DFT-r2SCAN gives a neutral vacant oxygen site (Va_O) in tetragonal ordered PbZr₀.₂₅Ti₀.₇₅O₃ (#107) (under oxygen-rich conditions, 8d position at fractional coordinates 0.25, 0, 0.82) an E_form of 5.1 eV.
r2SCAN+rVV10 gives a neutral vacant zinc site (Va_Zn) in trigonal ordered ZnTe₀.₅Se₀.₅ (#156) (Wyckoff 1b, x = 1/3, y = 2/3, z = 0.47, under zinc-rich conditions) an E_form of 2.2 eV.
DFT-r2SCAN predicts that a neutral V vacancy in NbVP (Pnma) (V-rich) has an E_form of 1.4 eV.
r2SCAN+rVV10 predicts that a neutral vacant cadmium site (Va_Cd) in rhombohedral CdAlBiTe (#160) (μ_Cd at the Cd-rich limit) has an E_form of 1.7 eV.
DFT-r2SCAN predicts that a neutral vacant zirconium site (Va_Zr) in orthorhombic Zr₂Al₃ (#43) (μ_Zr at the Zr-rich limit) has an E_form of 3.7 eV.
DFT-r2SCAN gives a neutral Cu vacancy in Cu3Al (Pmmn) (site 2a at 0.25 0.25 0.17, Cu-rich) an E_form of 1.1 eV.
DFT-r2SCAN gives a neutral vacant lanthanum site (Va_La) in monoclinic La₂MnZrS₆ (#14) (μ_La at the La-rich limit) an E_form of 8.2 eV.
DFT-r2SCAN predicts that a neutral vacant aluminum site (Va_Al) in rhombohedral ordered Ga₁.₅Al₀.₅O₃ (#148) (μ_Al at the Al-rich limit) has an E_form of 12.9 eV.
DFT-r2SCAN predicts that a neutral vacant gadolinium site (Va_Gd) in monoclinic gadolinium sesquioxide (#12) (Wyckoff position 4i (0.47, 0, 0.19), Gd-rich limit) has an E_form of 12.5 eV.
DFT-r2SCAN predicts that a neutral vacant phosphorus site (Va_P) in MnP-type cobalt monophosphide (μ_P at the P-rich limit) has an E_form of 1.2 eV.
DFT-r2SCAN predicts that a neutral vacant carbon site (Va_C) in orthorhombic LiZn(CO₃)(OH) (#31) (μ_C at the C-rich limit) has an E_form of 7.0 eV.
r2SCAN+U predicts that a neutral vacant oxygen site (Va_O) in triclinic SrV₂(P₂O₇)₂ (#2) (Wyckoff position 2i (0.2, 0.44, 0.65), O-rich limit) has an E_form of 4.7 eV.
DFT-r2SCAN gives a neutral vacant tin site (Va_Sn) in orthorhombic PdSn₃ (#64) (8f position, fractional coordinates 0, 0.16, 0.34, tin-rich environment) an E_form of 0.5 eV.
r2SCAN+U predicts that a neutral vacant chromium site (Va_Cr) in monoclinic CrP₂O₇ (#4) (μ_Cr at the Cr-rich limit) has an E_form of 11.9 eV.
DFT-r2SCAN gives a neutral Sr vacancy in Sr2Ta2O7 (Cmc21) (site 4a at 0 0.05 0, Sr-rich) an E_form of 9.8 eV.
DFT-r2SCAN gives a neutral O vacancy in Sr2RhO4 (I41/acd) (site 16f at 0.2 0.45 0.12, O-rich) an E_form of 2.8 eV.
DFT-r2SCAN gives a neutral vacant aluminum site (Va_Al) in vanadium aluminium carbide MAX phase (#194) (μ_Al at the Al-rich limit) an E_form of 3.0 eV.
DFT-r2SCAN predicts that a neutral vacant sulfur site (Va_S) in tetragonal ordered Al₂CSe₀.₅S₀.₅ (#82) (μ_S at the S-rich limit) has an E_form of 4.7 eV.
DFT-r2SCAN predicts that a neutral vacant tin site (Va_Sn) in full-Heusler Co₂MnSn (μ_Sn at the Sn-rich limit) (remark: ends as Co on Sn's site beside a vacancy of Co) has an E_form of 1.3 eV.
DFT-r2SCAN predicts that a neutral vacant nitrogen site (Va_N) in monoclinic ordered Ga₀.₂₅Al₀.₇₅N (#8) (2a position, fractional coordinates 0.44, 0, 0.76, nitrogen-rich environment) has an E_form of 5.2 eV.
DFT-r2SCAN predicts that a neutral vacant molybdenum site (Va_Mo) in orthorhombic MoFe₂B₄ (#71) (μ_Mo at the Mo-rich limit) has an E_form of 1.6 eV.
DFT-r2SCAN predicts that a neutral vacant nitrogen site (Va_N) in tetragonal MgAl₂SiN₄ (#121) (μ_N at the N-rich limit) has an E_form of 6.0 eV.
DFT-r2SCAN gives a neutral vacant zirconium site (Va_Zr) in rhombohedral Zr₂Al₄C₅ (#166) (μ_Zr at the Zr-rich limit) an E_form of 8.0 eV.
DFT-r2SCAN predicts that a neutral Sn vacancy in Sn3Ge (P-4m2) (site 1a at 0 0 0, Sn-rich) has an E_form of 1.8 eV.
DFT-r2SCAN gives a neutral vacant aluminum site (Va_Al) in rhombohedral CaAl₂O(BO₃)₂ (#167) (μ_Al at the Al-rich limit) an E_form of 12.4 eV.
r2SCAN+U predicts that a neutral vacant selenium site (Va_Se) in hexagonal iron(III) selenite (Fe₂(SeO₃)₃) (#176) (μ_Se at the Se-rich limit) has an E_form of 5.1 eV.
r2SCAN+rVV10 gives a neutral vacant hafnium site (Va_Hf) in rhombohedral hafnium(IV) sulfide (HfS₂) (#166) (μ_Hf at the Hf-rich limit) an E_form of 8.3 eV.
DFT-r2SCAN predicts that a neutral V vacancy in VRh3 (Pm-3m) (V-rich) has an E_form of 3.2 eV.
DFT-r2SCAN predicts that a neutral vacant selenium site (Va_Se) in trigonal TlPd₂Se₃ (#164) (μ_Se at the Se-rich limit) has an E_form of 2.0 eV.
DFT-r2SCAN predicts that a neutral vacant aluminum site (Va_Al) in trigonal SrAl₂Ge₂ (#164) (μ_Al at the Al-rich limit) has an E_form of 2.3 eV.
DFT-r2SCAN predicts that a neutral Co vacancy in Co3C (Pnma) (site 8d at 0.18 0.07 0.67, Co-rich) has an E_form of 1.0 eV.
r2SCAN+rVV10 predicts that a neutral vacant tellurium site (Va_Te) in chalcopyrite silver indium ditelluride (μ_Te at the Te-rich limit) has an E_form of 2.1 eV.